Computed values

gallium mononitride (GaN), Si incorporated on the Ga sublattice complexed with Li incorporated on the Ga sublattice ($\mathrm{Si_{Ga}}$–$\mathrm{Li_{Ga}}$), charge state 0, total spin 1/2, point group approx. Cs / r2SCAN on HSE06 geometries / total net spin on gallium atoms -0.02 electrons / total net spin on lithium atoms 0.02 electrons / total net spin on nitrogen atoms 1.01 electrons / total net spin on silicon atoms 0.00 electrons
an extra Mo atom in amorphous ZrO2, charge 0, mean over cells' lowest sites / DD-PBE0 on r2SCAN geometries (remark: not checked against measurements; a learned potential made the glass; an electronic state is unsure) / solution energy relative to a free Mo atom -2.28 eV